First-principles data

Ge(111) with mixed Br/OH/Sb termination (1/3 ML each) under +2.5% strain | Our DFT code (r2SCAN) | depth of the valence band maximum below the vacuum level: 5.47 eV | vacuum level relative to the conduction band minimum: 5.47 eV
diamond C(111) (θ_N = ⅔ ML, θ_Cl = ⅓ ML) under an applied strain of −2% | Our DFT code (r2SCAN) | depth of the valence band maximum below the vacuum level: 6.54 eV | vacuum level relative to the conduction band minimum: 2.15 eV
⅓ CN + ⅓ F + ⅓ P on the C face of 3C-SiC(111) | VASP (HSE06) | depth of the valence band maximum below the vacuum level: 9.93 eV | vacuum level relative to the conduction band minimum: 7.68 eV
Cl-terminated Si-face 3C-SiC(111) | Our DFT code (r2SCAN) | depth of the valence band maximum below the vacuum level: 6.89 eV | vacuum level relative to the conduction band minimum: 5.18 eV
H/OH/SH-terminated Si(111) (1:1:1) | VASP (HSE06) | depth of the valence band maximum below the vacuum level: 5.25 eV | vacuum level relative to the conduction band minimum: 4.08 eV
Si(111) with mixed H/I/SiH3 termination (1/3 ML each) under −2.5% strain | Our DFT code (r2SCAN) | depth of the valence band maximum below the vacuum level: 4.68 eV | vacuum level relative to the conduction band minimum: 4.22 eV
diamond C(111) surface with 2/3 ML H and 1/3 ML SH | DFT-HSE06 | depth of the valence band maximum below the vacuum level: 5.09 eV
⅔ H + ⅓ OCH3 on the Si face of 3C-SiC(111) at +1% strain | DFT-HSE06 | depth of the valence band maximum below the vacuum level: 5.53 eV | vacuum level relative to the conduction band minimum: 3.37 eV